DFT results

Q: What does DFT (r2SCAN) give for Fe4GaAl3 (Pmmm)?
A: The shear modulus is 80 GPa and the Young's modulus is 202 GPa.

Q: What does DFT (r2SCAN) give for Mg2AlO2(BO3) (Pbam, #55)?
A: The shear modulus is 102 GPa and the Young's modulus is 259 GPa.

Q: What does DFT (r2SCAN) give for MoO2F2 (molybdenum dioxydifluoride) (R3c, #161)?
A: The shear modulus is 9 GPa and the Young's modulus is 19 GPa.

Q: What does r²SCAN+D4 give for SiS (silicon(II) sulfide) (Cmc2_1, #36)?
A: The shear modulus is 21 GPa and the Young's modulus is 52 GPa.

Q: What does r²SCAN+rVV10 give for SrMgH4 (Cmc21)?
A: The shear modulus is 30 GPa and the Young's modulus is 72 GPa.

Task: estimate the r²SCAN+U result for Na2NiTiO4 (P2/c, #13).
Answer: shear modulus 78 GPa and Young's modulus 195 GPa

Task: estimate the r²SCAN+rVV10 result for Sc2Hg2O (Fd-3m).
Answer: shear modulus 31 GPa and Young's modulus 83 GPa

Q: What does DFT (r2SCAN) give for Zn11SiSb10 (P1, #1)?
A: The shear modulus is 36 GPa and the Young's modulus is 89 GPa.

Task: estimate the DFT (r2SCAN) result for Na4Ag3Al10Si4 (I4/mmm).
Answer: shear modulus 32 GPa and Young's modulus 80 GPa

Task: estimate the DFT (r2SCAN) result for SrCaHgSn (P4/nmm).
Answer: shear modulus 28 GPa and Young's modulus 68 GPa

Task: estimate the DFT (r2SCAN) result for PbCd2TiO6 (R3, #146).
Answer: shear modulus 46 GPa and Young's modulus 126 GPa

Q: What does DFT (r2SCAN) give for RuAs3 (Im-3, #204)?
A: The shear modulus is 55 GPa and the Young's modulus is 143 GPa.

Task: estimate the r²SCAN+rVV10 result for ordered AlAs0.25P0.75 (P6_3mc, #186).
Answer: shear modulus 48 GPa and Young's modulus 122 GPa

Task: estimate the DFT (PBEsol) result for GeSeS (I-42d, #122).
Answer: shear modulus 2 GPa and Young's modulus 5 GPa

Task: estimate the DFT (r2SCAN) result for BaPd2Al2 (P4/nmm, #129).
Answer: shear modulus 15 GPa and Young's modulus 43 GPa

Q: What does r²SCAN+rVV10 give for PtGeSe (P2_13, #198)?
A: The shear modulus is 80 GPa and the Young's modulus is 203 GPa.